Calculated properties

Within RPBE, AlNi (Pm-3m, #221) (pure shear stress on the (112) plane in the [-1-11] direction) (remark: not checked against measurements) is found to have an engineering shear strain γ at the ideal shear strength of 38.5 %.

Within PBEsol, Mo (Im-3m) (in shear on (110) along [1-10], other stresses relaxed) (remark: not checked against measurements) is found to have an engineering shear strain γ at the ideal shear strength of 16 %.

Within RPBE, Ge (Fd-3m) (in shear on (110) along [001], other stresses relaxed) (remark: not checked against measurements) is found to have an engineering shear strain γ at the ideal shear strength of 26.3 %.

Within r2SCAN, SiO2 (P3121, #152) (alpha-quartz form, pure shear stress on (0001) along [-12-10], cell otherwise relaxed) (remark: not checked against measurements; the functionals may not fail in the same way; the indices depend on the axes' setting, which may be turned 180° about c from the usual one; in r2SCAN an instability sets in before the peak; the crystal gives way abruptly) is found to have an engineering shear strain γ at the ideal shear strength of 14.4 %.

GaAs (F-43m, #216) (pure shear stress on the (111) plane in the [-1-12] direction) was studied in PBEsol (remark: not checked against measurements), where its engineering shear strain γ at the ideal shear strength equals 28 %.

Pt (Fm-3m, #225) (pure shear stress on the (111) plane in the [1-10] direction) was studied in RPBE (remark: not checked against measurements; so low a stress is rough, and there may be a later peak; sensitive to the electronic smearing), where its engineering shear strain γ at the ideal shear strength equals 5.2 %.

Within PBEsol, WSi2 (I4/mmm) (C11b structure, in shear on (011) along [100], other stresses relaxed) (remark: not checked against measurements; in r2SCAN an instability sets in before the peak) is found to have an engineering shear strain γ at the ideal shear strength of 17.5 %.

Within r2SCAN, Al2O3 (R-3c, #167) (α-Al2O3 structure type, shear plane (0001), shear direction [1-100], other σij = 0) (remark: not checked against measurements) is found to have an engineering shear strain γ at the ideal shear strength of 17.5 %.

Au (Fm-3m, #225) (pure shear stress on the (110) plane in the [1-10] direction) was studied in r2SCAN (remark: not checked against measurements; so low a stress is rough, and there may be a later peak), where its engineering shear strain γ at the ideal shear strength equals 14 %.

ZnO (P63mc, #186) (hexagonal wurtzite, shear plane (10-10), shear direction [-12-10], cell otherwise free to deform) was studied in RPBE (remark: not checked against measurements), where its engineering shear strain γ at the ideal shear strength equals 26.2 %.

AlN (P63mc, #186) (hexagonal wurtzite, shear plane (11-20), shear direction [0001], cell otherwise free to deform) was studied in RPBE (remark: not checked against measurements; in r2SCAN an instability sets in before the peak), where its engineering shear strain γ at the ideal shear strength equals 29.2 %.